Calculated properties

Calculations on GaAlB$_2$As$_4$ (Imm2, orthorhombic) with r²SCAN+D4 (remark: doubtful: it includes the strain energy of another functional's geometry) yield a ΔE relative to the Amm2 configuration of 31.24 meV per atom.
With HSE, we obtain for CaY$_2$Au$_2$AgIn$_3$ (Imm2, orthorhombic) (remark: doubtful: it includes the strain energy of another functional's geometry) a ΔE relative to the Amm2 configuration of -3.217 meV per atom.
Calculations on Ta$_3$NbRu$_2$ (C2/m, monoclinic) with r²SCAN+SOC (remark: doubtful: it includes the strain energy of another functional's geometry) yield a ΔE relative to the Amm2 configuration of -0.446 meV per atom.
With HSE12s, we obtain for HfZr$_2$Pt$_2$NiAl$_3$ (Imm2, orthorhombic) (remark: doubtful: it includes the strain energy of another functional's geometry) a ΔE relative to the Amm2 configuration of -10.63 meV per atom.
Calculations on GaAl3SbPAs2 (Imm2) (Imm2 order with 100% unlike pairs) with BEEF-vdW (remark: doubtful: it includes the strain energy of another functional's geometry) yield a ΔE relative to the Amm2 configuration of 7.565 meV per atom.
With HSE12s, we obtain for La$_3$Rh$_2$ZnGa$_2$ (Ima2, orthorhombic) (remark: doubtful: it includes the strain energy of another functional's geometry) a ΔE relative to the Amm2 configuration of -1.290 meV per atom.
Calculations on Sr$_2$PdLiAs$_2$ (Pmma, orthorhombic) with r²SCAN (remark: doubtful: it includes the strain energy of another functional's geometry) yield a ΔE relative to the Amm2 configuration of 27.13 meV per atom.
With r²SCAN+rVV10, we obtain for B2PN (P-6m2) (Pmm2 order with 0% unlike pairs) a ΔE relative to the Amm2 configuration of 406.2 meV per atom.
Calculations on FeRuGa (P1, triclinic) with HSE (remark: doubtful: it includes the strain energy of another functional's geometry) yield a ΔE relative to the Amm2 configuration of 55.47 meV per atom.
With GGA-PBEsol, we obtain for Mg$_2$Cd$_2$S$_3$Se (Cmm2, orthorhombic) a ΔE relative to the Amm2 configuration of -0.839 meV per atom.
With vdW-DF, we obtain for NaLi$_2$Ba$_3$SbBi$_2$ (Imm2, orthorhombic) (remark: doubtful: it includes the strain energy of another functional's geometry) a ΔE relative to the Amm2 configuration of -0.301 meV per atom.
Calculations on Cd$_2$Hg$_2$SeTe$_3$ (P1, triclinic) with LDA (remark: doubtful: it includes the strain energy of another functional's geometry) yield a ΔE relative to the Amm2 configuration of 2.656 meV per atom.